First-principles data

(101) face of α-cristobalite (SiO$_2$) bearing 4.9 single silanols (≡Si–OH) per square nanometre, reaction O-H* + Si(OMe)4 + H2O → O-Si(OMe)3* + MeOH + H2O (first ligand exchange), A$_{cell}$ = 1.63 nm²; HSE06-D3(BJ)//r²SCAN+rVV10 (remark: r2SCAN+rVV10 missed its lab check on barriers; the saddle covers only part of the step); activation barrier (from the adsorbed state) 1.29 eV; transition-state energy (relative to the separated reactants) -0.60 eV; reverse barrier (from the adsorbed products) 1.25 eV
Ge(111) with a single hydrogen atom chemisorbed on each first-layer germanium atom, etch step (*Ge)Si(OH)3 + H2O(g) → *GeH + Si(OH)4(g) (H2O breaking the last Si-Ge back bond), A$_{cell}$ = 1.25 nm²; HSE06-D3(BJ)//r²SCAN+rVV10 (remark: r2SCAN+rVV10 missed its lab check on barriers); activation barrier (from the adsorbed state) 1.23 eV; transition-state energy (relative to the separated reactants) 0.75 eV; reverse barrier (from the adsorbed products) 1.50 eV
Si(110) with a single hydrogen atom chemisorbed on each first-layer silicon atom, etch step (*Si)(*SiH)SiF2 + HF(g) + NH3(g) → (*Si)SiF3 + *SiH2 + NH3(g) (HF breaking the Si-Si chain bond, with NH3 as the proton's relay; once the site has reacted with 1 HF), A$_{cell}$ = 1.25 nm²; rev-vdW-DF2//r²SCAN+rVV10 (remark: r2SCAN+rVV10 missed its lab check on barriers); activation barrier (from the adsorbed state) 0.87 eV